{"formula": "layered perovskite Sr₅Ti₄O₁₃ (Ruddlesden-Popper type) with Ca occupying 4 of the Sr sites in every 2 formula units", "case": "lowest-energy configuration located, stress-free cell, space-group symmetry C2221, ideal RP axes chosen with a ≤ b", "xc": "PBEsol", "remark": "the same calculation in r2SCAN+rVV10 missed its lab check", "soft-mode frequency along the a axis [cm-1]": 37, "wavenumber of the soft transverse optical phonon polarised along b [cm-1]": 37, "soft-mode frequency along the c axis [cm-1]": 171, "soft-mode fraction of the ionic dielectric tensor component ε_ion,aa": 0.37, "fraction of the b-axis ionic permittivity due to the soft mode": 0.37, "Δε_soft/ε_ion along c": 0.18}
{"formula": "amorphous In-Ga-Zn-O (In:Ga:Zn = 3:2:1)", "case": "In atom (with a share of the trapped electrons; neighbours O at 2.08, 2.13 and 2.18 Å; nearest metal In at 2.95 Å; 4.0 Å from the defect) at an O vacancy holding one H (charge -1; as H on metal; the missing O was bonded to 2 In, 1 Ga and 1 Zn; nearest metals Ga at 1.9 Å, Zn at 2.1 Å, In at 2.2 Å, In at 2.4 Å and In at 3.6 Å)", "xc": "r2SCAN", "remark": "a learned potential made the glass; it may ionize in a larger cell; metals trap two of the electrons, and in HSE06 such forms are almost never as stable as charge +1", "number of s electrons gained within the atom's sphere on introducing the defect": 0.17}
{"formula": "reaction Ru(tmm)(CO)3* → Ru(CH2C(CH)CH2)(CO)3* + H* on Al-terminated RuAl(100) precovered with 3.1 CH3CH(CH2)CH3 per nm²", "case": "1.61 nm² cell, tmm: trimethylenemethane", "xc": "r²SCAN+rVV10//rev-vdW-DF2", "remark": "the same calculation in rev-vdW-DF2 missed its lab check on clean surfaces' barriers", "ETS − EIS, with the adsorbed reactant as initial state [eV]": 1.56, "ETS relative to the gas-phase reactant [eV]": 0.48, "transition-state destabilisation relative to the clean surface, both energies referenced to the gas (positive = less stable) [eV]": 0.68}
{"formula": "bare monoclinic HfO2(-111)", "case": "surface Hf atom (bonded to 6 O, and to N of the adsorbate; 0.9 Å below the adsorbate-free surface's top heavy atom; one of 3 alike) beside the adsorbed product of the step Ta(NMe2)5 → Ta(NMe2)4* + NMe2*, coverage 0.76 per nm²", "xc": "HSE06 ΔSCF on r²SCAN+rVV10 geometries", "remark": "its lab check passed, but had no case like this; the product may have lower forms; less sure for a transition metal in a compound", "Hf 4f7/2 chemical shift referenced to the substrate's own Hf 4f7/2 line [eV]": 0.00}
{"formula": "beta-Si₃N₄", "sg": "P6₃/m", "case": "Ir interstitial (Irᵢ), charge +1, spin 1, about S6 symmetry, nucleus: Si with 4 N at 1.71 to 1.76 Å, 2.81 Å from the atom with the most spin, mean of 6 alike", "xc": "DD-PBE0 on HSE06 geometries", "net unpaired spin inside the atomic Voronoi polyhedron [electrons]": -0.003}
{"formula": "bixbyite Y₂O₃", "case": "vanadium replacing Y, charge +2, on the Y site with 6 O at 2.25 to 2.33 Å, atom: Y with 6 O at 2.21 to 2.54 Å, 4.0 Å from the defect", "xc": "r²SCAN ΔSCF", "remark": "such values missed their lab check, which had only other elements", "yttrium 3d core-electron binding energy minus its value at the same site in the defect-free lattice [eV]": 0.72, "Y 3d core-level binding energy shift relative to the average over Y sites in the perfect crystal [eV]": 0.70, "initial-state term of ΔEB(Y 3d) (defective minus perfect crystal, same site) [eV]": 0.76, "final-state contribution to the Y 3d core-level shift relative to the same site in the perfect crystal [eV]": -0.04}
{"formula": "Ni atom inserted into amorphous Y₂Si₂O₇", "case": "q = +2 e, Fermi level in mid-gap, arithmetic mean over the global-minimum sites of the cells", "xc": "DD-PBE0 on r²SCAN geometries", "remark": "not checked against measurements; a learned potential made the glass", "solution energy relative to a free Ni atom [eV]": -3.39}
{"formula": "amorphous-state ZrF₄", "case": "reaction Zr(C2H5)3* + F* → Zr vacancy + ZrF(C2H5)3(g) at a top Zr atom (originally bonded to 6 F), simulation cell with a 1.39 nm² cross-section parallel to the surface", "xc": "r²SCAN+rVV10", "remark": "not checked against measurements; one site of one small amorphous model", "E_des of the etch product [eV]": 2.78}
{"formula": "CdS", "sg": "F-43m", "case": "fully relaxed (111)[1-10] shear deformation", "xc": "PBEsol", "remark": "not checked against measurements", "engineering shear strain γm corresponding to the stress maximum [%]": 31.5}
{"formula": "Ge on Hf's site near the interface of monoclinic HfO2(001) on amorphous SiO2", "case": "0.5 Å into monoclinic HfO₂ from interface 2, site bonded to 7 O", "xc": "HSE06", "remark": "one site in one model; involves a charge at which the stack's own anions bond to each other; this method missed its lab check; includes rebonding", "mass-weighted structural difference between the equilibrium geometries in charge states +2 and 0 [amu^½ Å]": 9.1}
{"formula": "the reaction HfH(cyclo[CCHCHCHCH])Cp(NH)* → HfH(cyclo[CCHCHCHCH])(NH)* + (Cp)* on Hf/N-terminated HfN(100)", "xc": "harmonic transition-state theory on optB88-vdW//rev-vdW-DF2", "remark": "the same calculation in rev-vdW-DF2 missed its lab check on barriers; the saddle has no imaginary mode on a rigid slab; the barrier may be too low, as DFT didn't follow the whole path", "log10 of the forward rate constant in s⁻¹ at 200 °C": 2.7, "log10 of the forward rate constant in s⁻¹ at 300 °C": 4.3, "log10 of the forward rate constant in s⁻¹ at 400 °C": 5.5, "common logarithm of the rate constant of the back reaction in s⁻¹ per site, at 300 °C and unit coverages": 4.6}
{"formula": "slab model of the tetragonal ZrO₂ (001) surface (P42/nmc, free-standing, 6 cation layers)", "case": "indices for (a, b, c) = (3.6, 3.6, 5.2) Å, substitutional NH on O sites, 1 per 26 Å² on each side", "xc": "r²SCAN+rVV10", "remark": "not checked against measurements; the bare film is only metastable", "total-energy change per substitution of NH for O on the bare film, with uptake of NH₃ and release of H₂O (negative when energetically favoured) [eV]": 1.080}
{"formula": "dissociative electron attachment to gas-phase WF₅(NiPr₂) yielding WF₄(NiPr₂)⁻ + F", "xc": "ωB97M-V//ωB97X-D3(BJ)", "remark": "not checked against measurements", "Eth (thermochemical, 0 K) [eV]": 2.77}
{"formula": "HfZrO₄", "sg": "Pc", "case": "native O interstitial (Oᵢ), total spin moment of 1 μB in the +1 charge state and 0 μB in the 0 charge state", "xc": "r²SCAN + one-dimensional multiphonon theory with HSE06 coupling", "remark": "one charge is never the lowest (negative U); the host also self-traps holes; from an extrapolated curve; depends on where the coupling is taken; such values missed their lab check badly, and real capture can be far faster", "hole capture cross section by direct multiphonon emission at room temperature for the defect in charge state 0 [cm²]": 6.1e-18}
{"formula": "6-cation-layer free-standing (0001) slab of hexagonal wurtzite ZnO (P63mc)", "case": "2×2 cell (36 Å²), adsorbed ion pairs at 4 per cell, F⁻ on the positive face, H⁺ on the negative face", "xc": "r²SCAN+rVV10", "remark": "not checked against measurements; the relaxation didn't fully converge; without spin, though a triplet is lower in r2SCAN+rVV10", "ECoN in cation layer 1 (numbered from the positive face of the polarization)": 6.0, "ECoN in cation layer 2 (numbered from the positive face of the polarization)": 3.9, "ECoN in cation layer 3 (numbered from the positive face of the polarization)": 4.0, "ECoN in cation layer 4 (numbered from the positive face of the polarization)": 4.0, "ECoN in cation layer 5 (numbered from the positive face of the polarization)": 4.0, "ECoN in cation layer 6 (numbered from the positive face of the polarization)": 3.1}
{"formula": "reaction Ti(CH3CH(CH3)O)2N* → Ti(CH3CH(CH3)O)N* + CH3CH(CH3)O* on N/Ti-terminated TiN(100)", "xc": "harmonic transition-state theory on r²SCAN+rVV10//rev-vdW-DF2", "remark": "the same calculation in rev-vdW-DF2 missed its lab check on barriers", "log10 of the forward rate constant in s⁻¹ at 200 °C": -6.9, "log10 of the forward rate constant in s⁻¹ at 300 °C": -3.6, "log10 of the forward rate constant in s⁻¹ at 400 °C": -1.2, "common logarithm of the rate constant of the back reaction in s⁻¹ per site, at 300 °C and unit coverages": 8.2}
{"formula": "h-BN", "sg": "P63/mmc", "case": "B on N's site next to a vacancy of N, at the measured lattice, charge 0, spin 1/2, about Cs symmetry, nucleus: B with 2 N at 1.39 to 1.40 Å, 2.71 Å from the atom with the most spin", "xc": "HSE06", "¹¹B nuclear quadrupole coupling eQV_zz/h [MHz]": -4.54, "EFG asymmetry parameter η": 0.11, "net unpaired spin inside the atomic Voronoi polyhedron [electrons]": 0.000, "s-projected spin magnetization within the atom's PAW sphere [electrons]": -0.002, "integrated p spin density inside the atomic PAW sphere [electrons]": -0.007}
{"formula": "clean Mo(110)", "case": "C atom (bonded to O and S, and to 2 Mo of the surface) of intact adsorbed COS, 0.89 nm⁻² coverage", "xc": "PBEsol ΔSCF on r²SCAN+rVV10 geometries", "remark": "not checked against measurements; partly dissociated, with a bond stretched by over 18%; at best metastable, as a reacted form is lower", "C 1s CLS with the bare substrate's work function added, vs. gaseous COS (C site bonded to O and S) [eV]": -5.44}
{"formula": "solid C16H36N2O2Sb2 (SMILES CC(C)(C)[O][Sb]12=[Sb]([O]C(C)(C)C)([N]1C(C)(C)C)[N]2C(C)(C)C)", "case": "molecular crystal, space group P21/c, 2 formula units per primitive cell", "xc": "rev-vdW-DF2", "remark": "this method missed its lab check on differences between like compounds; melting and decomposition are ignored; this functional's sublimation energies depend on the pseudopotentials", "log10 vapour pressure (Pa) at 25 °C": -4.8, "log10 vapour pressure (Pa) at 100 °C": -0.3, "log10 vapour pressure (Pa) at 150 °C": 1.8, "log10 vapour pressure (Pa) at 200 °C": 3.4, "temperature at which the vapour pressure of the solid reaches 1 Torr [K]": 432}
{"formula": "In-Ga-O in the amorphous phase (In:Ga at. ratio 1:1)", "case": "In atom (with a share of the trapped electrons; neighbours O at 2.08, 2.11 and 2.27 Å; nearest metal Ga at 2.65 Å; 1.47 Å from the defect) at an O vacancy with one H 3.3 Å away (charge -1; as H on metal; the missing O was bonded to 1 In and 2 Ga; the metals nearest to the vacant site are In at 1.5 Å, Ga at 1.7 Å, Ga at 2.7 Å, Ga at 3.5 Å and In at 3.7 Å)", "xc": "LAK ΔSCF on r²SCAN geometries", "remark": "not checked against measurements; a learned potential made the glass; metals trap two of the electrons, and in HSE06 such forms are almost never as stable as charge +1; without the cell's charged background, about 0.2 eV higher per unit of positive charge", "ΔEB(In 3d) with respect to the pristine-film In average [eV]": -0.29}
{"formula": "Pd₂Si", "sg": "P-62m", "case": "vacancy-mediated migration of Co, Pd-site substitutional–vacancy pair, vacancy also on the Pd site", "xc": "r2SCAN", "remark": "this method missed its lab check; a lower path may be missing", "Q at fixed vacancy concentration [eV]": 0.98}
{"formula": "perovskite BaTiO₃ with 4 Ba replaced by Na and 4 Ti by Nb in a supercell of 8 formula units", "case": "one SQS cell, fully relaxed to zero stress, Cc symmetry, pseudocubic axes with a ≤ b ≤ c, single domain at 0 K, constant strain", "xc": "LDA", "remark": "the same calculation in r2SCAN+rVV10 missed its lab check; seems to include a switch that may be irreversible; the cell is polar, so this may be a frozen ferroelectric's response", "large-signal εr (E ∥ a, ±1 MV/cm)": 211, "field-induced polarization along a at 1 MV/cm (stiffer sense) [μC/cm²]": 7.61, "energy storage density at 1 MV/cm along the a axis, in the stiffer sense [J/cm³]": 3.49, "field-induced polarization along a at 1 MV/cm (softer sense) [μC/cm²]": 29.53, "volumetric energy density on charging to 1 MV cm⁻¹ in the dielectrically softer sense along a [J/cm³]": 7.56}
{"formula": "hexagonal La₂O₃", "case": "Y–Hf defect pair (Y_La–Hf_La), most stable configuration of each charge state", "xc": "r2SCAN", "remark": "its two charges lie on unlike sites or axes; not checked against measurements", "(+/0) donor level above the valence band [eV]": 4.09, "pressure derivative of the (+1/0) level position above the valence-band maximum [meV/GPa]": 25, "pressure coefficient of EC − ε(+1/0) [meV/GPa]": -23}
{"formula": "GaAs", "sg": "F-43m", "case": "substitutional Be on the Ga site at the As-core undissociated 60° dislocation, Burgers vector 1/2⟨110⟩, line along ⟨110⟩, glide plane (111), core structure: glide set, with a 5/7 ring and a single period, one defect per 16.0 Å of line", "xc": "HSE06 on r²SCAN geometries", "remark": "the same calculation in r2SCAN missed its lab check in Si; includes the potential of a charged line, which depends on the cell", "segregation energy to the dislocation for charge state -1, sign chosen so that positive means attraction [eV]": 0.06}